Simulation summary

Calculations on a Zn atom (bonded to 4 O; 3.15 Å from the defect) at an O vacancy (charge 0; the missing O was bonded to 1 In, 1 Ga and 1 Zn; nearest metals Ga at 1.7 Å, Zn at 1.8 Å, In at 2.4 Å, Zn at 3.2 Å and In at 3.4 Å) in amorphous form of InGaZnO4 with r²SCAN (remark: such values missed their lab check; a learned potential made the glass) yield a C_Q(⁶⁷Zn) of 23.3 MHz and an asymmetry parameter of the nuclear quadrupole interaction of 0.85.